At the r2SCAN on HSE06 geometries level, a nitrogen-on-boron antisite defect paired with beryllium substituting for boron in h-BN (at the experimental lattice constants, 0 charge state, spin-1/2, near-Cs symmetry) shows a net spin on all the B atoms of 0.12 electrons, a net spin on all the Be atoms of 0.01 electrons and a net spin on all the N atoms of 0.87 electrons.